## bare Ru(0001), tricarbonyl(trimethylenemethane)ruthenium adsorbed on a full inhibitor layer of iodoethane (bound by EtI → C2H4* + I* + ½ H2; 2.5 per nm²), less one molecule per cell,, 1.57 nm² cell
r2SCAN+rVV10 results
remark: the inhibitors move aside, over an unknown barrier
nearest-neighbour distance from the molecule's C to surface Ru: 2.18 Å
height of the precursor Ru atom above the topmost heavy atom of the undisturbed layer: 0.1 Å
adsorbate net charge from Bader analysis: -1.33 e